DFT results

| Crystal | Space group | Case | Theory | Remark | Result |
|---|---|---|---|---|---|
| NbVCo2Ge2 | Pm | Fe substituting for Co (site 1 of 8), 1 in 16 | r2SCAN+rVV10 | - | total spin moment per cell 1 μ_B; largest local magnetic moment (spin contribution) 1.202 μ_B |
| Ba3Hf2VO9 | P-3m1 | neutral Hf interstitial, 30-atom cell | HISS | - | total spin moment per cell 4 μ_B; largest local magnetic moment (spin contribution) 1.958 μ_B |
| K2NiF4-type calcium orthosilicate | I4/mmm, tetragonal | bismuth-on-calcium substitution (Bi_Ca), sublattice concentration 1/18 | TASK | - | total spin moment per cell 1 μ_B; largest local magnetic moment (spin contribution) 0.452 μ_B |
| MgAl₂GeN₄ | Pm, monoclinic | sulfur-on-nitrogen substitution (S_N) (next to 1 Al, 1 Ge and 2 Mg), sublattice concentration 1/16 | r2SCAN | - | total spin moment per cell 1 μ_B; largest local magnetic moment (spin contribution) 0.145 μ_B |
| Cs₂PdF₄ | P4/mmm, tetragonal | barium-on-cesium substitution (Ba_Cs), sublattice concentration 1/8 | LDA | - | total spin moment per cell 1 μ_B; largest local magnetic moment (spin contribution) 0.174 μ_B |
| ordered Mg₀.₁₂₅Cd₀.₅Hg₀.₃₇₅S | P3m1, trigonal | aluminum-on-mercury substitution (Al_Hg) (site 3 of 3), sublattice concentration 1/9 | r2SCAN+D3(BJ) | doubtful | total spin moment per cell 0.333 μ_B; largest local magnetic moment (spin contribution) 0.027 μ_B |
| ε-indium(II) selenide | P6̄m2, hexagonal | rhodium-on-indium substitution (Rh_In) (site 2 of 2), sublattice concentration 1/16 | rVV10 | doubtful | total spin moment per cell 0.221 μ_B; largest local magnetic moment (spin contribution) 0.121 μ_B |
| Fr₂AgGaF₆ | Fm3̄m, cubic | lead-on-gallium substitution (Pb_Ga), sublattice concentration 1/4 | PBEsol | doubtful: the moment doesn't fit the electron count, so bands are partly filled on this k-mesh | total spin moment per cell 0.738 μ_B; largest local magnetic moment (spin contribution) 0.108 μ_B |
| SrBi₂S₄ | Cmcm, orthorhombic | arsenic-on-sulfur substitution (As_S) (next to 4 Bi), As doping level: 6.25% | OFR2 | - | total spin moment per cell 1 μ_B; largest local magnetic moment (spin contribution) 0.338 μ_B |
| SrPdF₆ | R3̄, rhombohedral | neutral interstitial palladium (Pdᵢ), periodic cell with 32 atoms | TM | - | total spin moment per cell 0.001 μ_B; largest local magnetic moment (spin contribution) 0.694 μ_B |
| geikielite (MgTiO3) | R-3 | Ir substituting for Ti, 1 in 8 | LDA+U | - | total spin moment per cell 1 μ_B; largest local magnetic moment (spin contribution) 0.581 μ_B |
| CoNi₄O₈ | C2/m, monoclinic | palladium-on-nickel substitution (Pd_Ni) (site 3 of 3), sublattice concentration 1/8 | HSE06 | - | total spin moment per cell 6 μ_B; largest local magnetic moment (spin contribution) 1.577 μ_B |
| tungstia | P6₃/mcm, hexagonal | neutral vacancy on the tungsten sublattice (V_W), periodic cell with 24 atoms | PBEsol+SOC | - | total spin moment per cell 3.939 μ_B; largest local magnetic moment (spin contribution) 0.796 μ_B; maximum on-site orbital magnetic moment (absolute value) 0.007 μ_B |
| Cu2ZnSnS4 | I-4 | C substituting for S, 1 in 16 | DD-PBE0 | doubtful | total spin moment per cell 0.250 μ_B; largest local magnetic moment (spin contribution) 0.046 μ_B |
| molybdenum(IV) telluride | P6̄m2, hexagonal | neutral molybdenum antisite on the tellurium site (Mo_Te) (site 2 of 4), periodic cell with 48 atoms | HSE06 | doubtful | total spin moment per cell 0.500 μ_B; largest local magnetic moment (spin contribution) 0.618 μ_B |
| RbCl₃ | R3̄m, rhombohedral | selenium-on-chlorine substitution (Se_Cl) (4-fold site), sublattice concentration 1/24 | PBEsol | - | total spin moment per cell 1 μ_B; largest local magnetic moment (spin contribution) 0.351 μ_B |